{"compound": "Ni2FeSbO6", "space_group": "R3", "system": "temperature: 300", "method": "r2SCAN+U", "4-phonon to total scattering rate ratio τ_4ph⁻¹/τ_tot⁻¹ for heat-carrying modes (phonon BTE, r2SCAN+U, 300 K) [%]": 3.0, "Λ50 (r2SCAN+U phonon BTE, 300 K) [nm]": 74.4}
{"compound": "Mg2Ni3O8", "space_group": "C2/m", "method": "r2SCAN+U", "4-phonon to total scattering rate ratio τ_4ph⁻¹/τ_tot⁻¹ for heat-carrying modes (phonon BTE, r2SCAN+U, 300 K) [%]": 4.2}
{"compound": "Cu5O2(AsO4)2", "space_group": "P-1", "system": "temperature: 300", "method": "r2SCAN+U", "4-phonon to total scattering rate ratio τ_4ph⁻¹/τ_tot⁻¹ for heat-carrying modes (phonon BTE, r2SCAN+U, 300 K) [%]": 18.8, "Λ50 (r2SCAN+U phonon BTE, 300 K) [nm]": 15.0}
{"compound": "manganese(IV) oxide (MnO2)", "space_group": "I4/m", "system": "temperature: 300", "method": "r2SCAN+U", "4-phonon to total scattering rate ratio τ_4ph⁻¹/τ_tot⁻¹ for heat-carrying modes (phonon BTE, r2SCAN+U, 300 K) [%]": 2.5, "Λ50 (r2SCAN+U phonon BTE, 300 K) [nm]": 139.9}